| formula | symmetry | case | theory | remark | result |
|---|---|---|---|---|---|
| γ-LiFeO2 | I41/amd | (001) surface, 6.3 Å film | DFT-PBE | not the ground state | specific surface energy 0.51 J m⁻² |
| Ge$_{2}$Bi$_{3}$SbTe$_{8}$ | #6 | - | HSE06@PBE | - | computed bandgap 0.75 eV |